Computed values

OH-covered monoclinic HfO₂(1̄11) (2.3 terminal OH nm⁻², 2.3 bridging OH nm⁻²), band of the bend of OH bonded to two Hf (the 3rd highest in wavenumber of 3 such; one mode per cell) at the reacting site before the step O-H* + HfCp2Cl2 → O-Hf(C5H5)2Cl* + HCl, 1.3 nm² cell / r2SCAN+rVV10 (remark: not checked against measurements; other bonds also changed, which the equation doesn't show; less sure, as it couples to atoms that were held) / infrared intensity (per cell, field normal to the surface): 37 km/mol
Si-Si oxidation step for Si in HCl/H₂O₂/H2O solution (cluster model: SiH₂(SiH₃)-SiH₃), 3 further explicit waters, etchant at 1 mol/L, its parts already together, one-step oxidation / DLPNO-CCSD(T)/CBS//B3LYP-D4 plus ωB97M-V/SMD solvation (remark: this method missed its lab check) / Gibbs energy of the transition state relative to the separated reactants (2 Si-O bonds form, Si-Si breaks, O-O breaks and 2 H transfers, 25 °C): 134.6 kJ/mol
α-aluminium oxide, C-for-O substitution paired with an interstitial Cu atom, in its lowest form at each charge / DFT (r2SCAN) (remark: not checked against measurements) / relaxation volume (charge 0): 15.9 Å³
amorphous InGaO_x (In/Ga = 1/2), O atom (bonded to 3 Ga at 1.85 to 1.91 Å), defect-free, quenched sample 4 / r2SCAN with semicore states (remark: such values missed their lab check; a learned potential made the glass) / quadrupole coupling C_Q of ¹⁷O: 5.41 MHz
cubic HfC (hafnium monocarbide) in Fm3̄m, interstitial Cl atom, most stable site, Cl taken from Cl2 gas / RPBE on rescaled r2SCAN geometries (remark: not checked against measurements) / solution energy (without zero-point energy): 4.63 eV / solution energy (with zero-point energy from r2SCAN): 4.67 eV
beta-gallia in C2/m, Be-for-Ga substitution paired with a Cl-for-O substitution, charge +1, spin 1/2, on the Ga site with 4 O at a mean 1.84 Å and the O site with 3 Ga at a mean 1.91 Å, about C1 symmetry / PBEsol on HSE06 geometries / net spin on all the Be atoms: 0.00 electrons / net spin on all the Cl atoms: 0.04 electrons / net spin on all the Ga atoms: -0.02 electrons / net spin on all the O atoms: 0.98 electrons
Co(cyclo[C(CHCH3)CHCHCHCH]) adsorbed on Co/Si-terminated CoSi2(110) / rev-vdW-DF2 (remark: this method missed its lab check; the surface itself rearranges) / formation energy (against Co(s), CH4(g) and H2(g)): 5.35 eV
Janus monolayer SiGeSe₂ of SnS type with Si–Se in the top sublayer and Ge–Se in the bottom sublayer, in a form that is relaxed from a start with the two planes slid opposite ways, and the metals close together between the chalcogens, on the polar form's lattice / r2SCAN+rVV10 (remark: not checked against measurements; the gap closes away from the polar form, so it's sensitive to the k-mesh) / energy relative to the polar form: -304.21 meV per 4-atom cell
α-cristobalite SiO₂(101) slab terminated by 2.4 Me3SiO and 2.4 OH groups per nm² of surface, C atom (in a molecule with no bond to the surface; bonded to N and 2 C; C-N 1.35 Å, C-C 1.40 to 1.41 Å) of intact adsorbed benzotriazole, coverage 0.61 per nm² / r2SCAN on r2SCAN+rVV10 geometries (remark: one of several forms of this termination) / Bader charge of C (ground state): 0.35 e / Bader charge of C (with the core hole, counting its charge): -0.79 e / adsorbate's gain of Bader electrons with the core hole (which overstates the charge transfer): 0.08
AlN:Ca,Ge (4.17 and 4.17 cat%, respectively), layered hexagonal structure with the layers fixed flat, stress-free, one quasi-random Al44Ca2Ge2N48 cell / HSE06 on r2SCAN+rVV10 geometries (remark: not checked against measurements) / energy relative to the wurtzite phase: 241.0 meV per formula unit
wurtzite aluminum nitride, Pt-for-Al substitution, charge -2, spin 1/2, about C1 symmetry, nucleus: Al with 4 N at 1.82 to 1.90 Å, 3.02 Å from the atom with the most spin / hybrid DFT (HSE06) / quadrupole coupling eQVzz/h of ²⁷Al: -4.97 MHz / field-gradient asymmetry η: 0.60 / net spin on the atom (in its Voronoi cell): 0.010 electrons / net s spin on the atom (in its PAW sphere): 0.001 electrons / net p spin on the atom (in its PAW sphere): 0.002 electrons / net d spin on the atom (in its PAW sphere): 0.003 electrons
free-standing GeO₂ in the rutile structure (P42/mnm, (101) slab, thickness = 6 cation layers), 2×1 cell, with 2 NH3 taken up on each face per 46 Å² cell / r2SCAN+rVV10 (remark: the same calculation in HSE06 missed its lab check; sensitive to the arrangement of H; the k-mesh can miss a band edge) / ionisation energy (from the bulk band edge, mean of both faces): 5.82 eV
amorphous InGaO_x (In/Ga = 3/1), O atom (bonded to 3 In at 2.04 to 2.21 Å), defect-free, quenched sample 8 / LAK on r2SCAN geometries (remark: such values missed their lab check; a learned potential made the glass) / quadrupole coupling C_Q of ¹⁷O: 4.70 MHz
clean Rh(111), ordered monolayer of the phosphonic acid C6H7O3P (R-PO(OH)2 → RPO3* + H2, R = phenyl), 4.02 molecules per nm², 2 per cell / rev-vdW-DF2 (remark: this kind of calculation missed its lab check; such tilts were far too large) / mean tilt of the tails from the surface normal: 1 degrees
aqueous NbO(OH)₂-ONbO(OH)₂ + HF + H₃O⁺ reaction (Nb–O cleavage, Nb₂O₅ cluster model), 3 further explicit waters, etchant at 1 mol/L, its parts already together, a path on which the metal first binds the new group / ωB97M-V/C-PCM//B3LYP-D4 (remark: this method missed its lab check; the change with temperature is unreliable; the metal has fewer neighbors than in many solids, so may react far more easily than its film; the metal may hold too few waters; ωB97M-V's barriers on metals are below measured ones; forms with a further bridge, which can be much lower, were left out) / log10 of the Eyring rate per bond in s⁻¹ (80 °C, 1 mol/L of preassociated etchant): 6.8
the aqueous conversion of [CrO3(C2H4O2)] (tetrahedral, singlet, ligand bound by 1 carboxyl O, protonated at carboxyl O) to [CrO2(C2H3O2)(OH)] (trigonal bipyramidal, singlet, ligand bound by 2 carboxyl O), balanced by liquid water; ligand, in any protonation state: acetate / r2SCAN-D4/SMD//B3LYP-D4 with no outer waters (remark: not checked against measurements) / standard Gibbs energy change at 25 °C: 1.0 kJ/mol
the aqueous cleavage of the Si-O bond of Si(CH2CH2CF3)(OH)2-OSiH3 (a cluster model of a low-k film or a silane's monolayer) by HF with H3O⁺, 3 further explicit waters, etchant at 1 mol/L, its parts already together, associative path / ωB97M-V/SMD//B3LYP-D4 (remark: this method missed its lab check) / Gibbs energy barrier at 25 °C (largest rise from the reactants or any minimum reached first): 70.4 kJ/mol / log10 of the Eyring rate per bond in s⁻¹ (25 °C, 1 mol/L of preassociated etchant): 0.5
single Mn adatom on monolayer WS₂ / transition-state theory on HSE06//r2SCAN+rVV10 with r2SCAN+rVV10's prefactor (remark: the same calculation in r2SCAN+rVV10 missed its lab check on barriers; functionals disagree on its spin; only a scale, as the barrier is under 3 kT) / rate per path of hopping in the easiest direction (25 °C): 2.6e+12 s⁻¹ / rate per path of hopping in the easiest direction (100 °C): 2.7e+12 s⁻¹ / rate per path of hopping in the easiest direction (250 °C): 2.8e+12 s⁻¹ / rate per path of hopping in the easiest direction (400 °C): 2.9e+12 s⁻¹
amorphous In-Zn oxide (In:Zn = 2:1), O atom (neighbours Zn at 1.98 Å (which has 5 O), In at 2.06 Å (5 O), In at 2.24 Å (6 O)), defect-free, quenched sample 3, 1 eV broadening, energy scale calibrated to ZnO's measured peak / LAK with a full core hole on r2SCAN geometries (remark: not checked against measurements; a learned potential made the glass) / peak cross-section of the O K-edge absorption (1st of 2 peaks): 0.81 Mb / peak cross-section of the O K-edge absorption (2nd of 2 peaks): 0.63 Mb
clean Pd(111), surface Pd atom (bonded to 9 Pd, and to N of the adsorbate; 0.1 Å above the adsorbate-free surface's top heavy atom; one of 4 alike) beside the adsorbed product of the step N2H4 → NH2* + NH2* (N2H4 dissociates at its N-N bond), coverage 0.95 per nm² / r2SCAN on r2SCAN+rVV10 geometries (remark: the product may have lower forms) / Bader charge of Pd (ground state): 0.14 e / Bader charge of Pd (with the core hole, counting its charge): 0.28 e
pristine GaAs (110) facet, O atom (bonded to Ga and As of the surface) of adsorbed atomic O, coverage 0.74 per nm² / HSE06 ΔSCF on r2SCAN+rVV10 geometries (remark: its lab check passed, but had no case like this; a bond of the surface opens) / core-level O 1s binding energy (from the vacuum level of the adsorbate-free surface, calibrated to one measured line): 534.68 eV
monoclinic zirconium oxide, Ni-for-Zr substitution, charge 0, spin 1, about C1 symmetry, nucleus: O with 3 Zr at 2.03 to 2.18 Å, 4.52 Å from the atom with the most spin / hybrid DFT (HSE06) (remark: a lower, rearranged state exists) / isotropic ¹⁷O hyperfine coupling a: -2.53 MHz / axial ¹⁷O hyperfine coupling b (A∥ = a + 2b): -2.56 MHz / quadrupole coupling eQVzz/h of ¹⁷O: -0.98 MHz / field-gradient asymmetry η: 0.60 / net spin on the atom (in its Voronoi cell): 0.027 electrons / net s spin on the atom (in its PAW sphere): 0.001 electrons
W in place of Al at the coincident-lattice interface between the Al-terminated (001) face of θ-CuAl₂ and the Ta-terminated (0001) face of WC-type TaN, one solute atom per 1.08 nm², matched at 3:15 surface cells, rotated by 15°, TaN strained by 0.1% and -3.7% / DFT (PBEsol) (remark: not checked against measurements; an idealized interface, with no sites tried inside the TaN) / segregation energy from a substitutional site in bulk CuAl2 (negative if bound) (most stable site): -0.85 eV
gaseous TaH2, name: tantalum dihydride / binary-encounter-Bethe (BEB) theory on G0W0 levels//ωB97X-D3(BJ) (remark: not checked against measurements; a ground state's spin is unsure) / total electron-impact ionization cross section at 50 eV: 7.97 Å² / total electron-impact ionization cross section at 70 eV: 7.81 Å² / total electron-impact ionization cross section at 100 eV: 7.19 Å² / total electron-impact ionization cross section at 200 eV: 5.34 Å² / total electron-impact ionization cross section at 500 eV: 3.00 Å² / total electron-impact ionization cross section at 1000 eV: 1.79 Å²
cubic Au (gold) in Fm3̄m, Ca solute atom at an Au lattice site, coherent TB on (111), / r2SCAN (VASP) (remark: not checked against measurements) / segregation energy (on the site nearest the fault plane, negative if bound): -0.022 eV / segregation energy (on the lowest site near the fault, negative if bound): -0.024 eV
w-AlN with 6.25% Zr and 2.08% compensating vacancies on the cation sublattice, (0001) film at 0% biaxial strain, one quasi-random Al44Zr3N48 cell, lowest unconstrained path found for polarization reversal in 48 formula units / r2SCAN+rVV10 (remark: not checked against measurements) / switching barrier: 81.0 meV per formula unit
F diffusion along the Σ9 (114)[11̄0] STGB in fcc Ir / RPBE (remark: the same calculation in r2SCAN missed its lab check) / activation energy including any defect formation (along [1-10]): 0.96 eV / activation energy including any defect formation (along [22-1]): 3.31 eV / activation energy in the easiest direction minus the bulk's: -1.84 eV / activation energy in the easiest direction minus the bulk's, plus the segregation energy: -3.39 eV
aq. H₂O₂ oxidation of Ge(OH)F₂-SiH₃ (Ge-Si bond, SiGe cluster model), 3 further explicit waters, etchant at 1 mol/L, multistep oxidation / PBE0-D3(BJ)/SMD//B3LYP-D4 (remark: this method missed its lab check; ωB97M-V's barriers for Ge and SiGe are far above those from measured etch rates) / Gibbs energy barrier at 25 °C (largest rise from the reactants or any minimum reached first): 67.5 kJ/mol / log10 of the Eyring rate per bond in s⁻¹ (25 °C, 1 mol/L of etchant): 1.0
amorphous In-Ga-Zn oxide (In:Ga:Zn = 1:3:6), O atom (bonded to 2 Ga and 2 Zn; to 1 Ga and 2 Zn without the defect; 3.23 Å from the defect) at an O vacancy (charge 0; the missing O was bonded to 1 Ga and 2 Zn; nearest metals Zn at 1.3 Å, Ga at 1.6 Å, Ga at 2.8 Å, Zn at 2.9 Å and Zn at 3.4 Å) / DFT (r2SCAN) (remark: not checked against measurements; a learned potential made the glass; with the core hole its sign may differ) / initial-state O 1s binding-energy shift (relative to its element's mean in the defect-free film): -0.15 eV / initial-state O 1s binding-energy shift (relative to the same atom without the defect): 0.28 eV
reaction SiN(C(CH3)(NCH(CH3)2))(CH(CH3)2)* → iPr-amd* + Si* on Ni/Si-terminated NiSi(010) (axes b < a < c), iPr-amd: N,N'-diisopropylacetamidinate / r2SCAN+rVV10//rev-vdW-DF2 (remark: the same calculation in rev-vdW-DF2 missed its lab check; the surface itself rearranges) / activation barrier from the adsorbed reactant: 0.46 eV
sublimation Mg2(hmds)2(C4H9)2(s) → Mg2(hmds)2(C4H9)2(g) (C4H9 has SMILES [CH2-]CCC), molecular crystal, space group C2/c, 2 formula units per primitive cell / rev-vdW-DF2 (remark: this method missed its lab check on differences between like compounds; this functional's sublimation energies depend on the pseudopotentials) / static sublimation energy (no vibrations): 154.1 kJ/mol / sublimation enthalpy at 298 K (estimated as the static energy minus 2RT): 149.1 kJ/mol / energy to separate the crystal into unrelaxed molecules: 171.6 kJ/mol / energy change of a free molecule on relaxing from its shape in the crystal: -17.6 kJ/mol
diamond-cubic germanium in Fd3̄m, substitutional C impurity paired with a substitutional Si impurity, at the measured lattice, charge 0, C3v symmetry, local vibrational mode: the highest of 4, mainly a stretch of Si-C / hybrid DFT (HSE06) / harmonic wavenumber (64-site cell, one k-point): 603 cm-1